formula & space group & system & functional & remark & result \\
\hline
polar orthorhombic (Pca21) HfO2 with La on 12.5% of the cation sites and Mo on 6.25% of the cation sites & - & cell and ions relaxed to zero stress, single Hf26La4Mo2O64 SQS cell & DFT (r2SCAN) & not checked against measurements & unit-cell dimension a 5.354 Å; unit-cell parameter b 5.118 Å; c 5.139 Å \\
ferroelectric orthorhombic ZrO2 & - & interstitial nickel & DFT (r2SCAN) & a lower state may be missing & number of unpaired spins in charge state +4 0.0; number of unpaired spins in charge state +3 1; number of unpaired spins in charge state +2 2; number of unpaired spins in charge state +1 1; number of unpaired spins in charge state 0 0.0; number of unpaired spins in charge state -2 0.0 \\
the gas-phase ion-pair formation e⁻ + NiF(dmamp) → NiF⁻ + dmamp⁺ (rearranged) + e⁻ & - & dmamp: 1-dimethylamino-2-methyl-2-propoxo & ωB97M-V//ωB97X-D3(BJ) & not checked against measurements; a ground state's spin is unsure; an electronic state is unsure & thermochemical reaction threshold ΔE(0 K) 7.76 eV \\
amorphous 2:2:1 indium-gallium-zinc oxide & - & O atom (bonded to 1 In and 2 Ga at 1.85 to 2.27 Å), defect-free, melt-quenched sample 5 & r2SCAN with semicore states & such values missed their lab check; a learned potential made the glass & NQCC C_Q for ¹⁷O 5.37 MHz \\
single Rh atom on suspended 1H-MoS2 monolayer with a nearest opposite-face pair of S vacancies at 6% biaxial tension & - & as adsorbed & r2SCAN+rVV10 & - & QTAIM charge of Rh -0.59 e; site-projected moment of Rh (Hirshfeld scheme) 0.07 μ_B; net spin moment 1 μ_B; minimum Rh–Mo distance 2.39 Å \\
Al(CH3)* on Pt(111) & - & slab cell with a surface area of 1.29 nm² & r2SCAN+rVV10//rev-vdW-DF2 & not checked against measurements & E_form per adsorbate (mean, 0.8 nm⁻², reference states Al(s), CH4(g), H2(g)) -2.13 eV; E_form per adsorbate (mean, 3.1 nm⁻², reference states Al(s), CH4(g), H2(g)) -2.08 eV; E_form per adsorbate (mean, 4.7 nm⁻², reference states Al(s), CH4(g), H2(g)) -2.05 eV; E_form per adsorbate (mean, 6.2 nm⁻², reference states Al(s), CH4(g), H2(g)) -2.00 eV; E_form per adsorbate (mean, 7.8 nm⁻², reference states Al(s), CH4(g), H2(g)) -1.87 eV; E_form per adsorbate (mean, 8.6 nm⁻², reference states Al(s), CH4(g), H2(g)) -1.78 eV \\
oxygen vacancy with incorporated hydrogen near the interface between amorphous HfO2 and the amorphous SiO2 beneath it & - & z = 0.3 Å into amorphous HfO2, with z = 0 at interface 1 & TASK & one site in one model; the passivant doesn't stay bonded at the defect; includes a wider rearrangement of the stack; the same calculation in HSE06 missed its lab check & ε(+3/+1) − E_VBM, a-HfO2 2.05 eV \\
PbPdLa & P-62m & DFT-r2SCAN optimised crystal structure & r2SCAN+SOC & - & ρλ along the a axis at constant λ 58.9 ×10⁻¹⁶ Ω m²; ρ₀λ product along c (constant mean free path approximation) 24.6 ×10⁻¹⁶ Ω m²; resistivity × mean free path (constant MFP, based on direction-averaged conductivity) 40.2 ×10⁻¹⁶ Ω m² \\
CH3C(CH2)CH2 adsorbed on Ru(10-15) & - & - & rev-vdW-DF2 & this method missed its lab check & formation energy relative to CH4(g) and H2(g) 1.53 eV \\
Ta2Si & I4/mcm & Ta vacancy & DFT (PBEsol) & the same calculation in r2SCAN missed its lab check on diffusion in compounds & in-plane migration energy E_m (⊥ c) 2.98 eV; Q⊥c (formation plus migration), stoichiometric crystal at 300 °C 5.79 eV; migration barrier along c 2.98 eV; E_a of diffusion along [001], formation energy included, stoichiometric material at 300 °C 5.79 eV \\
gas-phase reaction InCl3(OH2) → InCl3 + H2O & - & - & r2SCAN-D4//PBE0-D3(BJ) & this method missed its lab check & DH_298 (bond dissociation enthalpy) 81.3 kJ/mol \\
CH3 on the (101) face of low-cristobalite SiO2 bearing 4.9 single silanol groups per nm² & - & non-dissociative adsorption, θ = 0.61 nm⁻² & ωB97M-V//r2SCAN+rVV10 & the same calculation in r2SCAN+rVV10 missed its lab check & electronic adsorption energy ΔE_ads, exothermic negative -0.22 eV \\
lone Ru adatom on the Mo-alloyed Cu(111) surface, with Mo in 25% of top-layer sites & - & - & DFT (PBEsol) & the adatom is metastable, as it's lower once it enters or rearranges the surface; the added element's arrangement is assumed & energy change upon incorporation by exchange with a surface atom -1.393 eV \\
alpha-Al2O3 & - & substitutional tin on the aluminum site, charge state +1, free-carrier scattering neglected, defect concentration 1 × 10²⁰ cm⁻³, directionally averaged & r2SCAN + T-matrix and Boltzmann transport & this method missed its lab check on dopants that give free carriers; the defect's scattering is probably a little low & lattice thermal conductivity κ_L at 300 K including only the force-constant perturbation of the defect 36.6 W m-1 K-1 \\
Al(CH3CH(CH2)CH3)2(EtCp) adsorbed on Al/Co-terminated CoAl(110) & - & - & rev-vdW-DF2 & this method missed its lab check on binding energies; the program warned about an electronic state & harmonic Gibbs free energy of adsorption at 10 Pa and 200 °C -1.53 eV; harmonic Gibbs free energy of adsorption at 10 Pa and 300 °C -1.19 eV; harmonic Gibbs free energy of adsorption at 10 Pa and 400 °C -0.85 eV \\
Al(CH3)2 adsorbed on Al-terminated θ-CuAl2(001) precovered with 2.2 acac per nm² & - & 1.83 nm² cell, acac: acetylacetonate & RPBE//rev-vdW-DF2 & the same calculation in rev-vdW-DF2 missed its lab check on clean surfaces; the surface itself rearranges; the layer has a lower arrangement that the search missed; the clean surface's cell may differ in width & E_ads − E_ads(clean surface), positive if weaker 0.61 eV \\
N2 adsorption on OH- and H-covered Si(100)-2×1, one OH and one H per dimer, all OH on the same side of the row & - & non-dissociative adsorption, θ = 0.85 nm⁻² & HSE06-D3//r2SCAN+rVV10 & not checked against measurements & electronic adsorption energy ΔE_ads, exothermic negative -0.15 eV \\
(111) BaF2 & - & reaction Ba* + 2 F* + 2 Hacac(g) → Ba vacancy + Ba(acac)2(g) + 2 HF(g) at a top Ba atom (originally bonded to 7 F), 1.48 nm² slab cell & rev-vdW-DF2//r2SCAN+rVV10 & r2SCAN+rVV10 missed its lab check on which materials etch & ΔE_overall per atom removed 5.18 eV \\
surface reaction MoF5* + H* → MoF4* + HF* on the Si-terminated (112) surface of tetragonal MoSi2 & - & - & harmonic transition-state theory on RPBE//rev-vdW-DF2 & only an estimate, as no saddle converged; further bonds break past the saddle & log10 of the forward rate constant in s⁻¹ at 200 °C, per site at unit coverages -4.9; log10 of the forward rate constant in s⁻¹ at 300 °C, per site at unit coverages -1.6; log10 of the forward rate constant in s⁻¹ at 400 °C, per site at unit coverages 0.8; log10 of the reverse reaction rate per site in s⁻¹ at unit coverages and 300 °C 4.1 \\
β-ZrF4 (100) surface & - & reaction Zr* + 4 F* + 4 SiI4(g) → Zr vacancy + ZrI4(g) + 4 SiFI3(g) at a top Zr atom (originally bonded to 6 F), 1.54 nm² slab cell & HSE06-D3(BJ)//r2SCAN+rVV10 & r2SCAN+rVV10 missed its lab check on which materials etch & ΔE_overall per atom removed 2.34 eV \\
amorphous InGaZnO4 (cooled at 270 K/ps) & - & Ga atom (bonded to 5 O at 1.81 to 2.12 Å), defect-free, quenched sample 5 & r2SCAN with semicore states & such values missed their lab check; a learned potential made the glass & C_Q(⁷¹Ga) -24.1 MHz \\
Ir_5 cluster on 1L-MoS2 & - & adsorption only, no surface reaction & DFT (PBEsol) & the same calculation in r2SCAN+rVV10 missed its lab check; the program warned about an electronic state; the flat form isn't level & energy of the heaped or upright form less the flat-lying form -1.26 eV \\
wurtzite GaN co-doped with Zn (33.3% of cation sites) and Nb (16.7% of cation sites) & - & fully relaxed, one Ga24Zn16Nb8N48 SQS, uniform switching through the layered hexagonal (P6_3/mmc) structure & HSE06 on r2SCAN+rVV10 geometries & not checked against measurements & energy barrier for polarization reversal 215.5 meV per formula unit \\
the aqueous conversion of [In(C2H3N3)2(H2O)4]³⁺ (octahedral, singlet, ligand bound by 2 ring N, protonated at ring N ×2) to [In(C2H3N3)2(H2O)5]³⁺ (pentagonal bipyramidal, singlet, ligand bound by 2 ring N, protonated at ring N ×2) & - & balanced by liquid water; ligand, in any protonation state: 1,2,4-triazole & ωB97M-V/SMD//B3LYP-D4 with no outer waters & not checked against measurements & standard Gibbs energy change (ΔG°, 25 °C) -0.8 kJ/mol \\
SiCl4 on bare h-La2O3(0001) & - & non-dissociative adsorption, θ = 0.83 nm⁻² & RPBE-D3//r2SCAN+rVV10 & not checked against measurements; at best metastable, as a reacted form is lower in r2SCAN+rVV10 & electronic adsorption energy ΔE_ads, exothermic negative -1.15 eV \\
reaction AlH3(N(CH3)3)(g) + MoO2Br2(g) → Mo(s) + 1/2 AlBr3(g) + 1/2 AlBr(g) + HCN(g) + 2 CO(g) + 11/2 H2(g) & - & - & ωB97M-V with measured sublimation enthalpies & this method missed its lab check & Δ_rH(298 K) 2.29 eV \\
amorphous InZnO_x (In/Zn = 5/1) & - & O atom (bonded to 4 In at 2.17 to 2.48 Å), defect-free, melt-quenched sample 1 & r2SCAN with semicore states & such values missed their lab check; a learned potential made the glass & NQCC C_Q for ¹⁷O -1.94 MHz \\
h-BN-like Al0.75Sc0.25N with 16.7% La substitution on the cation sublattice, layers constrained to be planar & - & lattice-matched in plane to wurtzite (0001), biaxially strained by -2%, one SQS supercell (Al28Sc12La8N48) & DFT (PBEsol) & not checked against measurements & energy relative to the wurtzite film 359.3 meV per formula unit \\
reaction [Cu(H2O)6]²⁺ + C3H5O3⁻ ⇌ [Cu(C3H5O3)(H2O)4]⁺ + 2 H2O in aqueous solution & - & ligand, in any protonation state: L-lactate & r2SCAN-D4/SMD//B3LYP-D4 with no outer waters & the same calculation in ωB97M-V/SMD missed its lab check; the method's mean absolute error on like measurements is 8.8 log units & log10 of the complex formation constant at 25 °C 9.4 \\
a-Al2SiO5 & - & one He atom, diffusion bottleneck of a single cell, in an Al4Si2O6 ring, centered 1.73 Å from the closest atom of the guest-free glass, closest contact d(He–O) = 2.11 Å & r2SCAN on r2SCAN+rVV10 geometries & not checked against measurements; a learned potential made the glass & permeation barrier (highest point on the lowest-barrier path through the glass, relative to the free gas) 0.99 eV; activation energy for diffusion, from the most stable site to the top of the easiest path through the glass 0.95 eV \\
free-standing HfO2 slab (parent phase: tetragonal P42/nmc, orientation: (100), cation layers: 8) & - & indexed in a 3.6 × 3.6 × 5.2 Å basis, double-sided NH3 adsorption, 3 per side per 37 Å² cell & r2SCAN+rVV10 & not checked against measurements; some molecules are loosely bound and turn easily; sensitive to the arrangement of H & average bond length of 1-fold cation-coordinated NH2 at the termination with the lower vacuum level 2.14 Å; average net Bader charge of NH2 with 1 cation neighbor at the lower-vacuum-level surface -0.66 e; mean Bader charge of NH3 bound to no cations (at the face with the lower vacuum level) -0.01 e; average bond length of 1-fold cation-coordinated NH3 at the termination with the lower vacuum level 2.31 Å; average net Bader charge of NH3 with 1 cation neighbor at the lower-vacuum-level surface 0.05 e; mean bond length of oxygen with 3 cation neighbours on the face of lower vacuum level E_vac 2.10 Å \\
N_Ti defect 4.7 Å beneath the Si-terminated (111) surface of C54-TiSi2 & - & off-site relaxation of N, indices for a cell with a < b < c & rev-vdW-DF2 & the clean surface is partly reconstructed & perpendicular height of nitrogen measured from the outermost atoms of the clean surface -3.29 Å; off-site relaxation distance of nitrogen 1.81 Å; nearest-neighbor N–Si distance 1.83 Å; nearest-neighbor N–Ti distance 2.08 Å; Bader net atomic charge Q(N) -2.11 e; maximum host-atom displacement Δr_max 0.49 Å \\